Simulation summary

At the DFT-PBE level, RhAsO (Pca21, no. 29) shows a volume of 13.6 Å^3/atom.
According to DFT (r2SCAN), Li3BrF2 (I4/mmm, no. 139) has a net spin moment of 0.00 μB/atom.
At the r²SCAN+rVV10 level, CaHBr (P4/nmm) shows a hole effective mass in the heaviest direction of 2.73 m0, an energy separation to the next band at the valence band maximum of 0.19 eV, a minimum interband spacing to the next-higher band over near-edge electron states of 0.60 eV, a minimum energy spacing between the highest and second-highest valence bands near the band edge of 0.07 eV, an energy of the lowest opposite-spin conduction state above the conduction band minimum of 0.00 eV and an abs(Ev↑ − Ev↓) of 0.00 eV.
At the DFT (r2SCAN) level, PdBO2 (R-3m, no. 166) shows a theoretical energy band gap of 0.00 eV.
According to r²SCAN+rVV10, Zr2SiTe2 (R-3m, no. 166) has an E_form of -0.94 eV per atom.
According to r²SCAN+rVV10, CaTlP (P63/mmc) has a net spin moment of 0.00 μB/atom.
At the DFT (r2SCAN) level, LuCs3F6 (Fm-3m, no. 225) shows a net spin moment of 0.00 μB/atom.
At the r²SCAN+rVV10 level, Rb2CdCr2O8·2H2O (P-1, no. 2) shows a D_calc of 3.60 g/cm3, an energy above the lowest-energy combination of other phases of -16 meV/atom and an E_coh per atom of 4.25 eV per atom.
At the hybrid DFT (HSE06) level, cubic perovskite PbGeO3 shows a theoretical direct band gap of 3.01 eV.
At the r²SCAN+rVV10 level, Na2S (R3m) shows a largest squared coupling factor of the longitudinal thickness mode of 19.5 %, a d33,max of 24.8 pC/N, an e33,max of 0.85 C m⁻², a maximum longitudinal piezoelectric voltage coefficient of 235.8 mV m/N, a hydrostatic piezoelectric coefficient dh of 22.5 pC/N and a largest shear piezoelectric strain constant of 18.5 pC/N.
According to G0W0 with spin-orbit coupling, KIBr2Cl2 (Fmmm, no. 69) has a theoretical energy band gap of 3.11 eV.
At the DFT-PBEsol level, LiAcSb2Se (P4/nmm) (wavelength: 1064, thickness: 10) shows a minimum ħω_p over polarizations of 1.44 eV, a median-to-maximum ratio of the plasma frequencies along the three principal axes of 1, a reflectivity R(λ = 1064 nm) of 70 %, a plasmonic FOM (−Re ε/Im ε) at 1064 nm of 2.40, a lightness index L* of 80 and an a* of -5.
According to DFT (r2SCAN), CsAsO2 (I-4, no. 82) has a net spin moment of 0.00 μB/atom.
At the DFT (r2SCAN) level, FeNi2Si (P4/mmm, no. 123) shows a maximum local moment m_max of 2.66 μB, a μ_0M_s of 0.00 T, a modulus of the electron spin polarization P(EF) of 0.0 % and an energy by which FM order is favored over the best competing order of -25 meV per magnetic atom.
At the the Bethe-Salpeter equation (on r²SCAN's bands) level, Tl2TeO3 (P21/c, no. 14) shows a Bethe-Salpeter binding energy Eb of the first singlet exciton of 0.292 eV and an energy difference ΔE between the first non-dark singlet state and the lowest singlet state of 0.000 meV.
At the DFT (r2SCAN) level, SnBr2 (Pnma, no. 62) shows an electronic dielectric constant of 5.48.
At the r²SCAN+rVV10 level, PbCsF3 (P4mm, no. 99) shows a D_calc of 6.03 g/cm3 and an E_coh per atom of 4.04 eV per atom. As measured, PbCsF3 (Pm-3m) has a density of 6 g/cm³.
At the r²SCAN+rVV10 level, Sn2Nb (Fddd, no. 70) shows a flat-surface solar absorptance of 45 %, a plasmonic FOM (−Re ε/Im ε) at 1550 nm of 0.36, a reflectivity R(λ = 1550 nm) of 72 % and a reflectance difference between polarizations at 1550 nm of 11 points.
According to DFT (r2SCAN), Heusler InPd2Y has a phonon-limited resistivity at 300 K along the most conductive direction (r2SCAN) of 22.10 uOhm cm.
At the DFT (r2SCAN) level, BeCuSi (P4/nmm, no. 129) shows an E_form of 0.11 eV per atom.
At the DFT (r2SCAN) level, spinel SnGe2N4 shows an electronic dielectric constant of 6.88, a frequency of the softest optical mode at the Brillouin-zone center of 162 cm⁻¹ and a highest zone-centre vibrational frequency including the LO shift of 850 cm⁻¹.
According to hybrid DFT (HSE06), wolframite-type VInO4 has a theoretical direct band gap of 3.05 eV.
According to r²SCAN+U, delafossite AgCoO2 (R-3m) (temperature: 300) has a phonon thermal conductivity κph in the direction where it is highest, from the Boltzmann equation with r2SCAN+U at 300 K of 97.44 W/(m K), a κ_lat along the lowest-conductivity axis (T = 300 K, BTE, r²SCAN+U) of 41.99 W/(m K), a ratio of maximum to minimum directional lattice thermal conductivity at 300 K from the Boltzmann transport equation with r2SCAN+U of 2.32, an average lattice thermal conductivity of the isotopically pure crystal at 300 K (BTE, r2SCAN+U) of 80.09 W/(m K), an average frequency-normalised phonon broadening at 300 K from r2SCAN+U Boltzmann transport calculations of 0.4 % and a proportion of κ_lat due to intermode phonon tunnelling at 300 K (Boltzmann transport, r²SCAN+U) of 0.0 %.
At the r²SCAN+rVV10 level, Ga3P3Se2S10 (P1, no. 1) shows a hole effective mass in the heaviest direction of 2.99 m0, an energy separation to the next band at the valence band maximum of 0.29 eV, a minimum interband spacing to the next-higher band over near-edge electron states of 0.59 eV, a minimum energy spacing between the highest and second-highest valence bands near the band edge of 0.09 eV, an energy of the lowest opposite-spin conduction state above the conduction band minimum of 0.00 eV and an abs(Ev↑ − Ev↓) of 0.00 eV.